r2SCAN meta-GGA gives NbMoO6H (P2_1) an ε_∞ (r2SCAN) of 5.08. r2SCAN meta-GGA predicts that LiVO3 (R3c) has an ε_∞ (r2SCAN) of 5.45. r2SCAN meta-GGA gives TiMoO10P2 (C2/c) an ε_∞ (r2SCAN) of 4.35. r2SCAN meta-GGA gives Bi3TlO4I2 (Amm2) an ε_∞ (r2SCAN) of 6.27.